Computed values

Crystal & Space group & System & Method & Remark & Result \\
\hline
calcium palladium arsenide (Ca$_{2}$Pd$_{9}$As$_{3}$) & C2/c & element: H & r²SCAN & - & average binding energy of interstitial H 0.15 eV; relative volume change on filling with hydrogen 2.0 %; number of H atoms inserted per formula unit 2 \\
yttrium beryllium boride (Y$_{27}$BeB$_{53}$) & P$\bar{6}$m2 & non-spin-polarized & r²SCAN & - & formation enthalpy -0.61 eV atom⁻¹ \\
Sc5Pd4Si6 & Immm & - & r²SCAN & - & K$_{0}$ 132 GPa \\
Mn2Pt5Zn & Pbam & - & r²SCAN & - & formation enthalpy -0.60 eV atom⁻¹ \\
manganese iron silicide (MnFeSi$_{2}$) & P2$_{1}$ & - & r²SCAN & - & modulus of elasticity in shear 119 GPa; E-modulus 295 GPa \\
Mg8Cd8OTe3Se12 & C2 & (201) surface & r²SCAN & - & specific surface energy 0.40 J m-2 \\
Cd$_{2}$Sn$_{2}$SbAs$_{3}$ & C2 & - & r²SCAN+rVV10 & - & mass density 5.69 g cm⁻³; decomposition energy (negative if stable) 11 meV/atom; E$_{coh}$ 2.82 eV atom⁻¹ \\
monoclinic aluminum niobate & - & - & DD-RSH-CAM with spin-orbit coupling & - & computed excess of the smallest direct bandgap over the fundamental bandgap at the DD-RSH-CAM level 0.27 eV \\
TiFeSb & F-43m & no spin & r²SCAN & - & K$_{0}$ 149 GPa \\
CuAu-ordered InGaSb$_{2}$ & P$\bar{4}$m2 & N interstitial defect (N$_\text{i}$) & a hydrogen-like model (on r²SCAN+rVV10's band mass) & a hydrogen-like estimate & depth of the defect donor level from the conduction band edge (HSE06 hybrid functional) 0.00 eV; distance of the deepest charge transition level from the closer band edge, calculated with HSE06 0.00 eV \\
calcium indium nitride (Ca$_{3}$InN$_{3}$) & P6$_{3}$/m & - & HSE06 & - & computed smallest direct gap 1.80 eV; computed fundamental gap including spin–orbit effects 1.45 eV \\
Ag7CuB24O40 & P1 & - & r²SCANh & - & computed energy gap 2.31 eV \\
yttrium germanide (Y$_{2}$Ge) & P$\bar{6}$2m & (10$\bar{1}$0) face & r²SCAN & - & non-dissociative H$_{2}$ adsorption energy with the r2SCAN functional -0.20 eV \\
copper nickel selenide (Cu$_{2}$Ni$_{3}$Se$_{8}$) & C2/m & - & r²SCAN+rVV10 & - & atomic volume 18.2 Å3/atom \\
Ba-Sr-Bi compound BaSrBi$_{3}$ & Pnna & - & r²SCAN+rVV10 & - & K$_{0}$ 35 GPa \\
barium lanthanum oxide (Ba$_{3}$La$_{4}$O$_{9}$) & R3 & - & r²SCAN & - & atomic volume 19.8 Å3/atom \\
sodium praseodymium fluoride (NaPrF$_{4}$) & P1 & U: 5, valence: 3 & r²SCAN+U, with Pr³⁺ and U = 5 eV & - & energy position of the topmost occupied 4f state from r²SCAN+U 0.7 eV; r2SCAN+U energy of the lowest unoccupied 4f state 6.6 eV \\
MgAl(HPO$_{4}$)(PO$_{4}$)·2H$_{2}$O (001) & P2$_{1}$ & - & r²SCAN+rVV10 & - & ionization energy 8.07 eV \\
Ba-Sr-Au-Sn compound BaSr$_{2}$Au$_{8}$Sn$_{3}$ & Pnnm & - & r²SCAN & - & atomic volume 23.7 Å3/atom \\
AgCo$_{7}$Ge$_{8}$Te$_{8}$ & P1 & - & r²SCAN & - & mass density 7.93 g cm⁻³; decomposition energy (negative if stable) 76 meV/atom; E$_{coh}$ 3.61 eV atom⁻¹; electronic density of states at the Fermi level N(E$_{F}$) 0.26 per eV per atom \\
manganese cobalt silicide (Mn$_{3}$CoSi$_{4}$) & R3 & (10$\bar{1}$1) face & r²SCAN & - & non-dissociative N$_{2}$ adsorption energy with the r2SCAN functional -0.41 eV \\
lithium lanthanum copper germanide (LiLaCuGe$_{2}$) & I$\bar{4}$m2 & - & r²SCAN & - & computed energy gap 0.00 eV \\
Hf-V-Fe-Al compound Hf$_{2}$VFeAl$_{2}$ & Amm2 & (110) face & r²SCAN & - & specific surface energy 2.07 J m-2 \\
Mg$_{2}$GeSiN$_{4}$ & Pc & - & HSE06 & - & computed energy gap 4.88 eV \\